DFT results

formula; symmetry; case; functional; theoretical band gap [eV]
LaIrAl3; I4mm; -; r2SCAN meta-GGA; 0.0
RuTiAl; I4mm; +6.75% shear strain between [110] and [001]; vdW-DF2; 0.0